Calculated properties

1. HfPdGe in P-62m: DFT (r2SCAN) calculated E_gap with SO coupling 0.00 eV
2. iron rhodium zinc germanide (FeRh4Zn2Ge) in P4/mmm: DFT (r2SCAN) per-atom electron population of the occupied Fe(3d) states 6.4, occupied Fe 3d band center relative to the Fermi level -3.92 eV, per-atom electron population of the occupied Rh(4d) states 8.6, occupied Rh 4d band center relative to the Fermi level -2.80 eV, per-atom electron population of the occupied Zn(3d) states 10, occupied Zn 3d band center relative to the Fermi level -7.36 eV
3. Mg-Pt-In compound Mg2Pt4In3 in Cmce: DFT (r2SCAN) absorption cross section per unit volume of a small sphere in water from 400 to 700 nm 23 μm²/μm³, absorption cross section per unit volume of a small sphere in water from 700 to 1350 nm 4.0 μm²/μm³
4. Ni5Pt2Ga2 in C2/m: DFT (r2SCAN) average Ni Bader charge 0.06 e, average Pt Bader charge -0.77 e, average Ga Bader charge 0.62 e